Simulation summary

At the r²SCAN+rVV10 level, perovskite BaTiO3 with 4 Hf for Ti in 8 formula units (one quasi-random cell, stress-free, space group Cc) (remark: not checked against measurements) shows an average Ba bond length of 2.890 Å, a shortest nearest-neighbour bond length at Ba sites of 2.810 Å, a Ba-site ECoN of 11.9, a maximum atomic displacement of Ba relative to its ideal position of 0.09 Å, an average Ti bond length of 1.949 Å and a shortest nearest-neighbour bond length at Ti sites of 1.829 Å.

According to r²SCAN+rVV10, Ca-substituted perovskite BaTiO3 (5 Ca on Ba sites per 8 formula units) (one quasi-random cell, stress-free, space group Pmm2) (remark: not checked against measurements) has an average Ba bond length of 2.789 Å, a shortest nearest-neighbour bond length at Ba sites of 2.626 Å, a Ba-site ECoN of 11.1, a maximum atomic displacement of Ba relative to its ideal position of 0.12 Å, an average Ca bond length of 2.549 Å and a shortest nearest-neighbour bond length at Ca sites of 2.375 Å.

According to r²SCAN+rVV10, perovskite BaTiO3 with 7 Hf for Ti in 8 formula units (one quasi-random cell, stress-free, space group Pm-3m) (remark: not checked against measurements) has an average Ba bond length of 2.929 Å, a shortest nearest-neighbour bond length at Ba sites of 2.904 Å, a Ba-site ECoN of 12.0, a maximum atomic displacement of Ba relative to its ideal position of 0.03 Å, an average Hf bond length of 2.079 Å and a shortest nearest-neighbour bond length at Hf sites of 2.065 Å.

At the r²SCAN+rVV10 level, Ruddlesden-Popper-type Ba2ZrO4 ((001)-oriented film under -2% biaxial strain, space group I4/mmm) (remark: not checked against measurements) shows an average Ba bond length of 2.851 Å, a shortest nearest-neighbour bond length at Ba sites of 2.648 Å, a Ba-site ECoN of 8.8, a maximum atomic displacement of Ba relative to its ideal position of 0.09 Å, an average Zr bond length of 2.074 Å and a shortest nearest-neighbour bond length at Zr sites of 2.049 Å.

At the r²SCAN+rVV10 level, rocksalt MgO with 4 Mg replaced by Ba in a supercell of 16 formula units (SQS, no configurational averaging, zero stress, space group: P1) (remark: not checked against measurements; the rock-salt cell is probably only metastable; the rock-salt cell is partly reconstructed) shows an average Ba bond length of 2.609 Å, a shortest nearest-neighbour bond length at Ba sites of 2.395 Å, a Ba-site ECoN of 5.4, a maximum atomic displacement of Ba relative to its ideal position of 0.44 Å, an average Mg bond length of 2.070 Å and a shortest nearest-neighbour bond length at Mg sites of 1.912 Å.

According to r²SCAN+rVV10, perovskite-structured BaZrO3 ((110)-oriented film under 0% biaxial strain, space group C2/c) (remark: not checked against measurements; its symmetry isn't settled) has an average Ba bond length of 2.961 Å, a shortest nearest-neighbour bond length at Ba sites of 2.901 Å, a Ba-site ECoN of 11.9, a maximum atomic displacement of Ba relative to its ideal position of 0.00 Å, an average Zr bond length of 2.098 Å and a shortest nearest-neighbour bond length at Zr sites of 2.098 Å.

According to r²SCAN+rVV10, perovskite-structured BaTiO3 ((001)-oriented film under -2% biaxial strain, space group P4mm) (remark: not checked against measurements) has an average Ba bond length of 2.818 Å, a shortest nearest-neighbour bond length at Ba sites of 2.781 Å, a Ba-site ECoN of 11.8, a maximum atomic displacement of Ba relative to its ideal position of 0.12 Å, an average Ti bond length of 1.943 Å and a shortest nearest-neighbour bond length at Ti sites of 1.825 Å.

At the r²SCAN+rVV10 level, the 8-formula-unit BaTiO3 perovskite supercell with 1 Al substituted for Ti and 1 F for O (most stable configuration found, cell and ions fully relaxed, Cm symmetry) (remark: not checked against measurements) shows an average Ba bond length of 2.819 Å, a shortest nearest-neighbour bond length at Ba sites of 2.754 Å, a Ba-site ECoN of 11.9, a maximum atomic displacement of Ba relative to its ideal position of 0.12 Å, an average Ti bond length of 1.956 Å and a shortest nearest-neighbour bond length at Ti sites of 1.821 Å.

According to r²SCAN+rVV10, the 8-formula-unit BaTiO3 perovskite supercell with 1 Ga substituted for Ti and 1 F for O (most stable configuration found, cell and ions fully relaxed, Cm symmetry) (remark: not checked against measurements) has an average Ba bond length of 2.828 Å, a shortest nearest-neighbour bond length at Ba sites of 2.762 Å, a Ba-site ECoN of 11.9, a maximum atomic displacement of Ba relative to its ideal position of 0.11 Å, an average Ti bond length of 1.953 Å and a shortest nearest-neighbour bond length at Ti sites of 1.819 Å.

According to r²SCAN+rVV10, perovskite BaTiO3:Y,Nb (1 Y_Ti + 1 Nb_Ti per 8 f.u.) (most stable configuration found, cell and ions fully relaxed, Cm symmetry) (remark: not checked against measurements) has an average Ba bond length of 2.873 Å, a shortest nearest-neighbour bond length at Ba sites of 2.752 Å, a Ba-site ECoN of 11.7, a maximum atomic displacement of Ba relative to its ideal position of 0.17 Å, an average Ti bond length of 1.919 Å and a shortest nearest-neighbour bond length at Ti sites of 1.806 Å.

According to r²SCAN+rVV10, Ruddlesden-Popper-type Ba4Sn3O10 (fully relaxed, space group I4/mmm) (remark: not checked against measurements) has an average Ba bond length of 2.876 Å, a shortest nearest-neighbour bond length at Ba sites of 2.638 Å, a Ba-site ECoN of 10.4, a maximum atomic displacement of Ba relative to its ideal position of 0.04 Å, an average Sn bond length of 2.065 Å and a shortest nearest-neighbour bond length at Sn sites of 2.059 Å.

According to r²SCAN+rVV10, perovskite SrTiO3 with 3 Ba for Sr in 8 formula units (one quasi-random cell, stress-free, space group Cm) (remark: not checked against measurements) has an average Ba bond length of 2.815 Å, a shortest nearest-neighbour bond length at Ba sites of 2.747 Å, a Ba-site ECoN of 11.9, a maximum atomic displacement of Ba relative to its ideal position of 0.06 Å, an average Sr bond length of 2.759 Å and a shortest nearest-neighbour bond length at Sr sites of 2.678 Å.

At the r²SCAN+rVV10 level, perovskite SrTiO3 with 1 Ba for Sr in 4 formula units ((110) film clamped to the lattice of SrRuO3, space group Pm) (remark: not checked against measurements; functionals give different space groups; for one orientation of the dopants) shows an average Ba bond length of 2.793 Å, a shortest nearest-neighbour bond length at Ba sites of 2.743 Å, a Ba-site ECoN of 12.0, a maximum atomic displacement of Ba relative to its ideal position of 0.05 Å, an average Sr bond length of 2.759 Å and a shortest nearest-neighbour bond length at Sr sites of 2.694 Å.

According to r²SCAN+rVV10, Ruddlesden-Popper-type Ba3Ti2O7 ((001) film at 0% biaxial strain, space group Fmm2) (remark: not checked against measurements) has an average Ba bond length of 2.802 Å, a shortest nearest-neighbour bond length at Ba sites of 2.736 Å, a Ba-site ECoN of 9.9, a maximum atomic displacement of Ba relative to its ideal position of 0.07 Å, an average Ti bond length of 1.972 Å and a shortest nearest-neighbour bond length at Ti sites of 1.900 Å.

At the r²SCAN+rVV10 level, perovskite SrTiO3 with 1 Ba for Sr in 4 formula units ((001) film at -2% biaxial strain, space group Cmm2) (remark: not checked against measurements; for one orientation of the dopants; its symmetry isn't settled) shows an average Ba bond length of 2.776 Å, a shortest nearest-neighbour bond length at Ba sites of 2.721 Å, a Ba-site ECoN of 11.8, a maximum atomic displacement of Ba relative to its ideal position of 0.09 Å, an average Sr bond length of 2.741 Å and a shortest nearest-neighbour bond length at Sr sites of 2.654 Å.

According to r²SCAN+rVV10, perovskite BaTiO3:Y,Ta (1 Y_Ti + 1 Ta_Ti per 8 f.u.) (most stable configuration found, cell and ions fully relaxed, Cm symmetry) (remark: not checked against measurements) has an average Ba bond length of 2.873 Å, a shortest nearest-neighbour bond length at Ba sites of 2.762 Å, a Ba-site ECoN of 11.7, a maximum atomic displacement of Ba relative to its ideal position of 0.16 Å, an average Ti bond length of 1.921 Å and a shortest nearest-neighbour bond length at Ti sites of 1.797 Å.